Calculations on CuInTe2 in I-42d (+5.4% shear strain between [110] and [001]) with DFT (r2SCAN) yield an energy relative to the unstrained structure of 8.226 meV per atom and a shear stress of 1.606 GPa. With DFT (LDA), we obtain for MgZnO2 in P4/mmm (-3% uniaxial strain along [110]) an energy relative to the unstrained structure of 6.348 meV per atom and a uniaxial stress σ (positive in tension) of -7.697 GPa. Calculations on zincblende zinc telluride (under uniaxial strain of +2.4% in the [001] direction, other dimensions fixed) with PBEsol+D3(BJ) yield an energy relative to the unstrained structure of 3.578 meV per atom and a uniaxial stress σ (positive in tension) of 1.843 GPa. With rVV10, we obtain for La2SeF2Cl2 in R-3m (-1.2% uniaxial deformation along [1-100]) an energy relative to the unstrained structure of 0.977 meV per atom and a uniaxial stress σ (positive in tension) of -1.145 GPa. With DFT (PBEsol), we obtain for chalcopyrite silver gallium disulfide in I-42d (-1.5% (110) biaxial strain) an energy relative to the unstrained structure of 3.366 meV per atom and a mean biaxial stress (tension positive) of -1.717 GPa. With DFT (r2SCAN), we obtain for Sc5Al2N7 in R-3m (+1.5% equibiaxial strain in (0001), other strain components zero) an energy relative to the unstrained structure of 8.297 meV per atom and a mean biaxial stress (tension positive) of 8.179 GPa. Calculations on Mg3Cu2In in P4/mmm (+1.5% equibiaxial strain in (001), other strain components zero) with hybrid DFT (HSE06) (remark: doubtful: this method may have relaxed the cell to another structure than the given one) yield an energy relative to the unstrained structure of 3.473 meV per atom and a mean biaxial stress (tension positive) of 1.911 GPa. With DFT (LDA), we obtain for In2AlP2As in I-4m2 (-0.8% (001) biaxial strain) an energy relative to the unstrained structure of 0.952 meV per atom and a mean biaxial stress (tension positive) of -0.801 GPa. With DFT (r2SCAN), we obtain for Ba2La4SO7 in R3m (+4.5% biaxial strain in the (0001) plane) an energy relative to the unstrained structure of 38.28 meV per atom and a mean biaxial stress (tension positive) of 5.980 GPa. With PET-OMat-S (machine-learned potential), we obtain for Ge4Si3C in Pm (-2.4% (100) biaxial strain) an energy relative to the unstrained structure of 12.55 meV per atom and a mean biaxial stress (tension positive) of -4.487 GPa. With GAM, we obtain for chalcopyrite magnesium silicon nitride (+4.5% uniaxial deformation along [110]) an energy relative to the unstrained structure of 12.85 meV per atom and a uniaxial stress σ (positive in tension) of 8.561 GPa. With DFT (r2SCAN), we obtain for InGaO3 II (+0.8% (11-20) biaxial strain) an energy relative to the unstrained structure of 1.135 meV per atom and a mean biaxial stress (tension positive) of 2.223 GPa. With PET-OMAD-S (machine-learned potential), we obtain for Ga2Se2Te in I41md (-3% uniaxial deformation along [001]) an energy relative to the unstrained structure of 2.354 meV per atom and a uniaxial stress σ (positive in tension) of -0.908 GPa. With DFT (r2SCAN), we obtain for ordered Ga0.4Al0.6P0.2Sb0.8 in R3m (shear strain of +4.5% between the [0001] and [11-20] directions) an energy relative to the unstrained structure of 5.485 meV per atom and a shear stress of 1.430 GPa. With DFT (r2SCAN), we obtain for zinc monosulfide in P3m1 (-1% (10-10) biaxial strain) an energy relative to the unstrained structure of 1.729 meV per atom and a mean biaxial stress (tension positive) of -1.433 GPa. Calculations on Na2SiSeO6 in R3 (+2.25% biaxial strain in the (11-20) plane, other dimensions held) with PET-OMat-S (machine-learned potential) yield an energy relative to the unstrained structure of 6.977 meV per atom and a mean biaxial stress (tension positive) of 4.273 GPa. Calculations on MgTe in F-43m (+2.4% uniaxial strain along [001]) with DFT (r2SCAN) yield an energy relative to the unstrained structure of 1.482 meV per atom and a uniaxial stress σ (positive in tension) of 0.613 GPa. With DFT (PBEsol), we obtain for strontium tin oxide in Imma (shear strain of +2.25% between the [001] and [100] directions) an energy relative to the unstrained structure of 1.098 meV per atom and a shear stress of 1.208 GPa. Calculations on 2H-MoTe2 in P63/mmc (-2% biaxial strain in the (0001) plane) with r²SCAN+rVV10 yield an energy relative to the unstrained structure of 10.66 meV per atom and a mean biaxial stress (tension positive) of -3.303 GPa. With MACE-MPA-0 (machine-learned potential), we obtain for InGaBP3 in P3m1 (-0.5% biaxial strain in the (0001) plane) an energy relative to the unstrained structure of 0.401 meV per atom and a mean biaxial stress (tension positive) of -0.649 GPa. With MEAM (force field), we obtain for L12 FePt3 in Pm-3m (+1.5% uniaxial deformation along [110]) (remark: not the ground state) an energy relative to the unstrained structure of 1.845 meV per atom and a uniaxial stress σ (positive in tension) of 2.680 GPa. With DFT (r2SCAN), we obtain for Au2ZnSiS4 in Pmn21 (-1.2% (001) biaxial strain) an energy relative to the unstrained structure of 1.003 meV per atom and a mean biaxial stress (tension positive) of -0.620 GPa. Calculations on β-elemental tin in I41/amd (under uniaxial strain of -3.6% in the [100] direction, other dimensions fixed) with PET-OMat-S (machine-learned potential) yield an energy relative to the unstrained structure of 6.654 meV per atom and a uniaxial stress σ (positive in tension) of -2.078 GPa. With rigid-ion Morse (force field), we obtain for delafossite ScCuO2 in R-3m (+0.5% biaxial strain in the (11-20) plane) an energy relative to the unstrained structure of 0.790 meV per atom and a mean biaxial stress (tension positive) of 1.967 GPa.